Calculated properties

We ran PBE on a neutral Sb vacancy (5-fold site) in AgTa2Sb3 (space group P-4m2) (24-atom cell, from the pure elements) (remark: doubtful: it includes the strain energy of another functional's geometry) and found that its formation enthalpy is 3.25 eV.

When a neutral In vacancy (site 2 of 2) in InGa2N3 (space group P3m1) (36-atom cell) is calculated with PBE0, the net magnetic moment of the simulation cell (spin only) is 3 μ_B and the maximum site-projected spin moment is 0.542 μ_B.

When Ta2VC3 (space group C2/m) is calculated with r2SCAN, the electronic density of states near the Fermi level (within about 0.4 eV) is 0.437 states/eV per atom.

We ran PBEsol on a film with its surfaces parallel to the (010) planes of ScIn$_{2}$AlN$_{4}$ (about 8 Å thick (on the ordered crystal's own axes), with Sb for the outermost N) and found that its average nearest-neighbor distance ⟨d$_{NN}$⟩ is 2.058 angstrom, its thickness t measured between outermost atomic centres is 9.201 angstrom and its nearest-neighbour separation between a substitutional atom and the host film is 2.764 angstrom.

We ran PBEsol on the TiPtNiAl$_{3}$(010) surface (space group Amm2, orthorhombic) (3.9 Å film) and found that its theoretical band gap is 0.00 eV.

We ran RPBE on MnP-type nickel monosilicide (space group Pnma, orthorhombic) and found that its electronic density of states near the Fermi level (within about 0.4 eV) is 0.288 states/eV per atom.

When the AgCuAl$_{2}$O$_{4}$(11-20) surface (space group P-6m2, hexagonal) (7.3 Å film) is calculated with PBE, the surface energy per unit area is 1.21 J/m².

When MgZnAl$_{4}$O$_{8}$ (space group F-43m, cubic) is calculated with PBEsol, the arithmetic mean of the Voigt and Reuss shear moduli is 100.3 GPa, the E$_{Hill}$ is 257.3 GPa, the frequency of the highest optical mode at Γ in the computed cell is 748.6 1/cm, the mixing energy relative to MgAl$_{2}$O$_{4}$ and ZnAl$_{2}$O$_{4}$ in the Fd-3m structure is -1.692 meV/atom, the ν$_{VRH}$ is 0.282 and the polycrystalline P-wave velocity is 9.019 km/s.

We ran optB86b-vdW on a sheet of WMoS2Te2 (space group Pm) (2 layers) (remark: doubtful) and found that its work function φ is 4.28 eV.

When a film with its surfaces parallel to the (311) planes of Au (gold) (about 9 Å thick, with Al for the outermost Au) is calculated with PBEsol, the average nearest-neighbor distance ⟨d$_{NN}$⟩ is 2.595 angstrom, the thickness t measured between outermost atomic centres is 6.462 angstrom and the nearest-neighbour separation between a substitutional atom and the host film is 2.534 angstrom.

We ran MACE-MPA-0 (machine-learned potential) on BeCdO$_{2}$ (space group Pmn2$_{1}$, orthorhombic) and found that its arithmetic mean of the Voigt and Reuss shear moduli is 63.56 GPa and its E$_{Hill}$ is 164.7 GPa.

We ran PBEsol on In3Ga2As4Sb (space group Imm2) and found that its theoretical band gap is 0.00 eV.

When GaAl$_{2}$N$_{2}$As (space group P2$_{1}$, monoclinic) is calculated with PBE, the enthalpy of formation is -0.68 eV atom⁻¹.

We ran PBEsol on Si$_{2}$CGe (space group P3m1, trigonal) and found that its cell length a is 3.421 angstrom and its c-axis length is 5.957 angstrom.

We ran r2SCAN on a film with its surfaces parallel to the (100) planes of ordered MoSi$_{0.5}$Ge$_{0.5}$ (about 10 Å thick, with W for the outermost Mo) and found that its work function φ is 4.41 eV.

We ran PW91 on the HfVO$_{4}$(010) surface (space group Pc, monoclinic) (9.9 Å film) and found that its maximum site-projected spin moment is 1.061 μ_B.